Calculations on GaN, layered hexagonal, buckling suppressed by constraint, cation-site dopants Ca (25%) and Ti (25%) (fully relaxed, single Ga24Ca12Ti12N48 SQS) with r2SCAN+rVV10 yield a V per cation of 24.72 Å^3 and a c/a ratio of 1.297. Calculations on polar orthorhombic (Pca21) Hf0.5Zr0.5O2 with Ca on 3.12% of the cation sites and compensating vacancies on 1.56% of the O sites (stress-free, one quasi-random Zr16Hf15CaO63 cell) with r2SCAN+rVV10 yield a V per cation of 33.68 Å^3 and an average polar distortion amplitude per anion, measured from the fluorite positions of 0.274 Å.